Simulation summary

According to HSE06, K2CdZnCl6 (potassium cadmium zinc chloride) in R-3 has a calculated bandgap energy of 3.7 eV.
According to HSE06, CuLa2O12Se4 in P21/c has a calculated bandgap energy of 4.2 eV.
At the r2SCAN level, Ag6AlSb in P4/mmm shows a calculated bandgap energy of 0.0 eV.
In the lab, Bi2O3 (α, monoclinic, P21/c) shows a band gap of 2.85 eV. According to HSE06, Bi2O3 (bismuth oxide) in Pbcn has a calculated bandgap energy of 3.0 eV.
At the HSE06 level, NbF4 (niobium fluoride) in I4/mmm shows a calculated bandgap energy of 2.5 eV.
At the HSE06 level, Ce4NpO10 (cerium neptunium oxide) in I4/mmm shows a calculated bandgap energy of 2.0 eV.
At the r2SCAN level, Ag2As4HO14Rb3 in P-1 shows a calculated bandgap energy of 0.9 eV.
According to r2SCAN, B19 AuCd has a calculated bandgap energy of 0.0 eV.
According to HSE06, CeYBr5 (cerium yttrium bromide) in P21/m has a calculated bandgap energy of 0.7 eV.
At the HSE06 level, Zr4NiSi4 (zirconium nickel silicide) in C2/m shows a calculated bandgap energy of 0.0 eV.
According to HSE06, Ca3As2 (calcium arsenide) in P-3m1 has a calculated bandgap energy of 1.8 eV.
At the HSE06 level, Ni3FeSe8 (nickel iron selenide) in C2/m shows a calculated bandgap energy of 0.0 eV.
At the r²SCAN+rVV10 level, C17H18FeO in P1 shows a calculated bandgap energy of 1.9 eV.
At the HSE06 level, Na3BiPu2Se6 (sodium bismuth plutonium selenide) in C2/m shows a calculated bandgap energy of 2.7 eV.
According to HSE06, Cs2PSbYb2 in P4mm has a calculated bandgap energy of 1.6 eV.
At the HSE06 level, Na14Al4O13 in P21/c shows a calculated bandgap energy of 4.1 eV.
According to r2SCAN, CaN2 in C2/c has a calculated bandgap energy of 0.0 eV.
At the HSE06 level, Ba2NbF8 (barium niobium fluoride) in Cm shows a calculated bandgap energy of 2.3 eV.
According to r2SCAN, LaYRh4Ge4 (lanthanum yttrium rhodium germanide) in P4/mmm has a calculated bandgap energy of 0.0 eV.
At the HSE06 level, K3SrPu2O9 in Cm shows a calculated bandgap energy of 2.4 eV.
According to HSE06, CrF2InSe in P4/mmm has a calculated bandgap energy of 0.0 eV.
At the HSE06 level, Ag2CuZnF6 (silver copper zinc fluoride) in P21/c shows a calculated bandgap energy of 3.7 eV.
At the r²SCAN+U+rVV10 level, Cs3SrMn2Cl9 in P-3m1 shows a calculated bandgap energy of 5.0 eV.
According to HSE06, monoclinic O4ReTl has a calculated bandgap energy of 4.2 eV.